{"formula": "stannite-type Cu2CoSiS4", "xc": "GGA-PBEsol", "remark": "not the ground state", "lowest zone-centre optic mode frequency (negative when imaginary) [cm⁻¹]": 91.59}
{"formula": "TiTaNb2", "sg": "Pmmm", "xc": "r²SCAN", "mean atomic volume [A^3/atom]": 17.7}
{"formula": "ZrMoSe4", "sg": "C2/m", "xc": "HISS", "calculated VBM–CBM gap [eV]": 0.00}
{"formula": "Hf5TiFe4Ni2", "sg": "I4/mmm", "xc": "GGA-PBEsol", "mean atomic volume [A^3/atom]": 14.7}
{"formula": "NaK4NBr2", "sg": "R-3m", "xc": "vdW-DF-C09", "calculated VBM–CBM gap [eV]": 0.00}
{"formula": "IrPd3Cu4", "sg": "P4/mmm", "xc": "GGA-PBEsol", "mean atomic volume [A^3/atom]": 13.0}
{"formula": "YLiSTe", "sg": "R-3m", "xc": "DFT-LDA", "hole effective mass (harmonic mean over directions) [m₀]": 0.633}
{"formula": "AgCu5", "sg": "P4/mmm", "case": "+0.75% uniaxial strain along [110]", "xc": "r²SCAN", "remark": "without LO-TO splitting", "highest-frequency Γ mode without LO–TO splitting [cm⁻¹]": 246}
{"formula": "PtAl3", "sg": "R-3m", "xc": "HSE12s", "electronic DOS in a window of about ±0.2 eV centered on the Fermi energy [states/eV per atom]": 0.200, "average band velocity magnitude at EF [10⁵ m/s]": 8.262}
{"formula": "Ga5NPAs3", "sg": "Cm", "xc": "GGA-PBEsol", "mean atomic volume [A^3/atom]": 19.4}
{"formula": "GaAl3As3Bi", "sg": "R3m", "xc": "r²SCAN", "hole effective mass (harmonic mean over directions) [m₀]": 0.159}
{"formula": "LaAl2Si2", "sg": "P-3m1", "case": "biaxial ε∥ = +3%, (0001) plane", "xc": "HISS", "remark": "without LO-TO splitting", "highest-frequency Γ mode without LO–TO splitting [cm⁻¹]": 356}
{"formula": "Ga7As6Bi", "sg": "I-4m2", "xc": "GFN1-xTB (tight binding)", "mean atomic volume [A^3/atom]": 25.8}
{"formula": "BaZrCo2", "sg": "P4/mmm", "xc": "HSE12s", "remark": "doubtful; without LO-TO splitting", "highest-frequency Γ mode without LO–TO splitting [cm⁻¹]": 188}
{"formula": "scheelite-type BaWO4", "sg": "I41/a", "case": "-2% biaxial strain in the (001) plane", "xc": "r²SCAN", "εs": 8.8, "observed": "unstrained BaWO4 (I41/a): static permittivity = 8 (ceramic, microwave frequency)"}
{"formula": "Cd5ZnSTe5", "sg": "P3m1", "xc": "GGA-PBEsol", "compression modulus [GPa]": 44}
{"formula": "TaB3", "sg": "C2/m", "xc": "GGA-PBEsol", "electronic DOS in a window of about ±0.2 eV centered on the Fermi energy [states/eV per atom]": 0.171, "modulus of rigidity (Hill average) [GPa]": 195.2, "VRH Young's modulus [GPa]": 465.2, "Poisson's ratio (Voigt–Reuss–Hill average)": 0.192, "longitudinal acoustic velocity (polycrystalline average) [km s⁻¹]": 7.496, "isotropic aggregate VS [km s⁻¹]": 4.629}
{"formula": "LiNbO3-type MgTiO3", "case": "uniaxial strain ∥ [11-20]: +2%", "xc": "PET-OMat-S (machine-learned potential)", "strain energy per atom [meV per atom]": 2.898, "uniaxial tensile stress (negative in compression) [GPa]": 4.373}
{"formula": "SrMgAuSi2", "sg": "I-4m2", "xc": "GGA-PBEsol", "enthalpy of formation [eV atom⁻¹]": -0.53}
{"formula": "Ca3MgO4", "sg": "Cmmm", "case": "ε = +1.6% along [001], all other strain components zero", "xc": "HSE", "calculated Eg^dir [eV]": 5.594}
{"formula": "RbInSbH", "sg": "P3m1", "case": "with the lattice vectors of RbGaSbH", "xc": "HSEsol", "calculated VBM–CBM gap [eV]": 1.81}
{"formula": "Ba2LaZrO6", "sg": "C2/m", "case": "-0.8% uniaxial strain along [010]", "xc": "optB88-vdW", "electronic DOS in a window of about ±0.2 eV centered on the Fermi energy [states/eV per atom]": 1.086}
{"formula": "Pb2GeSn", "sg": "P3m1", "xc": "PET-OMAD-S (machine-learned potential)", "elastic stiffness c44 [GPa]": 11.66, "Poisson's ratio (Voigt–Reuss–Hill average)": 0.335, "longitudinal acoustic velocity (polycrystalline average) [km s⁻¹]": 2.748, "isotropic aggregate VS [km s⁻¹]": 1.369, "ΘD (elastic) [K]": 140.1}
{"formula": "MgZnSe2", "sg": "R3m", "case": "biaxial ε∥ = -1.2%, (0001) plane", "xc": "PBEsol+U", "strain energy per atom [meV per atom]": 2.363, "average in-plane stress (tensile positive) [GPa]": -1.268}
{"formula": "ZrV4Hf", "sg": "F-43m", "xc": "HSE", "mean atomic volume [A^3/atom]": 16.1}
{"formula": "TiO2(B)", "case": "+2.25% shear deformation between [001] and [010]", "xc": "DFT-LDA", "calculated VBM–CBM gap [eV]": 2.78, "observed": "TiO2 (TiO2 (B), C2/m): band gap = 3.0 eV (n-type)"}
{"formula": "Sn4Ge3PbSi2", "sg": "R3m", "xc": "rev-vdW-DF2", "electronic DOS in a window of about ±0.4 eV centered on the Fermi energy [states/eV per atom]": 0.144, "excess enthalpy over a mechanical mixture of R3m Sn4Ge3Si3 and R3m Sn4Ge3Pb3 [meV per atom]": 38.42}
{"formula": "Cs2Zn2SnTe4", "sg": "C2/m", "xc": "GGA-PBEsol", "enthalpy of formation [eV atom⁻¹]": -0.64}
{"formula": "SnHfO3", "sg": "P2_1/m", "case": "with the lattice vectors of PbHfO3", "xc": "r²SCAN", "calculated VBM–CBM gap [eV]": 2.27}
{"formula": "Ir2InSn", "sg": "P4/mmm", "xc": "GGA-PBEsol", "in-plane ρλ product [10⁻¹⁶ Ω m²]": 17.35, "ρ × λ parallel to the c axis [10⁻¹⁶ Ω m²]": 7.585, "Poisson's ratio (Voigt–Reuss–Hill average)": 0.367, "longitudinal acoustic velocity (polycrystalline average) [km s⁻¹]": 4.245, "isotropic aggregate VS [km s⁻¹]": 1.946, "ΘD (elastic) [K]": 255.2}
{"formula": "MgCu2InGaS5", "sg": "Cm", "xc": "r2SCAN+D3(BJ)", "mean atomic volume [A^3/atom]": 20.1}
{"formula": "MgTi3C", "sg": "Pm-3m", "xc": "GGA-PBEsol", "lowest zone-centre optic mode frequency (negative when imaginary) [cm⁻¹]": 216.1, "λe-ph": 0.297, "mean free path le of conduction electrons at 300 K [nm]": 4.348}